DFT results

compound; symmetry; system; method; energy of substitution [eV]
calcium ruthenium trioxide; P6_322; In atom occupying a Ca lattice site (In_Ca), 1 in 6; SevenNet-l3i5 (machine-learned potential); 3.37